| crystal | case | method | remark | result |
|---|---|---|---|---|
| the reaction SiH2Cl2* → SiHCl2* + H* on Si-terminated NbSi2(10-12) precovered with 7.8 CH3 per nm² | 1.53 nm² cell | r²SCAN+rVV10//rev-vdW-DF2 | the same calculation in rev-vdW-DF2 missed its lab check on clean surfaces' barriers; the surface itself rearranges; the layer rearranges into a higher form than its reference, and a lower one may exist; may include a further rebuilding of the surface; the barrier may be far too high, as the top wasn't joined to the reactant; no saddle, as the path falls straight to the products | maximum energy along the proposed path relative to the separately adsorbed products 1.09 eV |
| elementary step SiH4(ads) → SiH3(ads) + H(ads) on CO-precovered (5.7 nm⁻²) δ-Ni2Si(100) with Ni termination, indexed in the b < a < c setting | slab area 1.05 × 10⁻¹⁴ cm² per cell | RPBE//rev-vdW-DF2 | the layer rearranges into a higher form than its reference, and a lower one may exist; no saddle was found on the path; the top lies below the separated reactants or products | maximum energy along the proposed path relative to the separately adsorbed products -0.05 eV; E_max of the proposed path vs. gas-phase reactant -0.54 eV; shift in the gas-referenced energy maximum of the proposed path relative to the clean surface 0.54 eV |